{"compound": "HfZrC2", "space_group": "P4/mmm", "system": "(110) slab, 4.6 Å film", "method": "MACE-MPA-0 (machine-learned potential)", "E_surf [J/m²]": 2.03}
{"compound": "layered perovskite Sr2VO4", "system": "(001) slab, 19.1 Å film", "method": "PBEsol", "remark": "doubtful: it includes the strain energy of another functional's geometry", "E_surf [J/m²]": 0.69}
{"compound": "WTiSi2", "space_group": "Imm2", "system": "(100) slab, 6.2 Å film", "method": "PBEsol", "E_surf [J/m²]": 2.36}
{"compound": "HgZnSe2", "space_group": "P63mc", "system": "(10-10) slab, 7.3 Å film", "method": "PET-OMAD-S (machine-learned potential)", "E_surf [J/m²]": 0.28}